First-principles data

crystal; space group; case; method; second-order elastic constant C33 [GPa]; second-order elastic constant C44 [GPa]; Hill-averaged Poisson ratio; longitudinal wave speed c_L in a polycrystal [km s⁻¹]; v_t (polycrystal) [km s⁻¹]; Debye temperature derived from elastic moduli [K]
Al2NP; P-4m2; on the lattice of Ga2NP; DFT-LDA; 139.9; 80.87; 0.240; 8.500; 4.969; 664.7